Computed values

tetragonal intermetallic TiRh₂Zn in P4/mmm, No. 123 by DFT (r2SCAN) -> absorption cross section per particle volume (C_abs/V) for a small sphere immersed in water, 400 to 700 nm 7.2 μm²/μm³, absorption cross section per particle volume (C_abs/V) for a small sphere immersed in water, 700 to 1350 nm 3.1 μm²/μm³